MPB, on r²SCAN with the gap of HSE06 predicts that ScSbS3 (Pnma) has a minimum center-to-center spacing of two waveguides at a wavelength of 1310 nm of 1125 nm.

r²SCAN+rVV10 gives SrCa3Al2Ge2O12 (P-4m2) a shear modulus of 113 GPa and a Young's modulus of elasticity of 284 GPa.

self-consistent phonons (a learned potential corrected by r²SCAN, on DFT's structure as the potential relaxed it when warm) gives chalcopyrite CuInS2 (I-42d, no. 122) a dynamical stabilization temperature (SCPH, r2SCAN-corrected potential) of 0.0 K, an anharmonicity measure σ^A at 300 K without zero-point motion (SCPH, r2SCAN-corrected potential) of 0.27, a SCPH static frequency of the lowest cell-doubling phonon at 300 K with an r2SCAN-corrected MLIP of 50 cm-1, a static-limit frequency of the softest q = 0 optical phonon at 300 K from SCPH with a machine-learned force field corrected to r²SCAN of 67 cm-1, a static frequency of the lowest zone-center optical phonon, if polar, at 300 K (SCPH, r2SCAN-corrected potential) of 67 cm-1 and a static ω_min in the supercell (SCPH, r2SCAN-corrected ML potential, T = 300 K) of 34 cm-1.

r²SCANh gives triclinic HBO2 (P1, no. 1) a formation enthalpy of -1.97 eV/atom. Experiment gives HBO2 (phase not stated) a formation enthalpy of -794.25 kJ/mol (298.15 K).

r²SCAN+rVV10 predicts that InAs (R3m) has a magnetic moment per atom of 0.00 μ_B/atom.

DD-RSH-CAM with spin-orbit coupling gives NaMgBr3 (Pnma) a computed DD-RSH-CAM minimum direct gap minus fundamental gap of 0.00 eV.

HSE06 hybrid DFT gives BeAl2S4 (Fd-3m) (temperature: 300) a largest eigenvalue of the κ_l tensor at 300 K (HSE06 + BTE) of 15.33 W m-1 K-1, a directionally averaged lattice thermal conductivity κ_L of the isotopically pure crystal at 300 K from the HSE06 phonon BTE of 15.47 W m-1 K-1, a HSE06-BTE ratio of four-phonon to total scattering for heat-conducting modes at T = 300 K of 3.9 %, a mean free path above which phonons carry half of the heat at 300 K (Boltzmann transport, HSE06) of 53.0 nm, a 300 K lattice thermal conductivity (LTC) along a from the Peierls–Boltzmann equation using HSE06 of 15.33 W m-1 K-1 and a phononic thermal conductivity κ_ph parallel to the crystallographic b axis at 300 K from the BTE at the HSE06 level of 15.33 W m-1 K-1.

Boltzmann equation in r²SCAN predicts that SnSi7N10 (P21/m) (temperature: 300) has an average lattice thermal conductivity at 300 K from the Boltzmann transport equation with r2SCAN of 36.97 W m-1 K-1, a mode-averaged phonon linewidth normalized by frequency at 300 K with the r2SCAN meta-GGA of 0.4 % and a wave-like tunneling fraction of the lattice thermal conductivity at 300 K from the Boltzmann transport equation with r2SCAN of 0.92 %.